When a surface Al atom (bonded to 3 O, and to C of the adsorbate; 0.2 Å below the adsorbate-free surface's top heavy atom) beside reacted AlMe2Cl (split into C2H6Al (on Al and O) and Cl (on Al)) on bare amorphous Al2O3 (coverage 0.90 per nm²) is calculated with PBEsol ΔSCF on r2SCAN+rVV10 geometries (remark: its lab check passed, but had no case like this; one small patch, and a learned potential made the glass; other products may be lower), the Al 2p3/2 relative binding energy (substrate line set to zero) is 0.34 eV.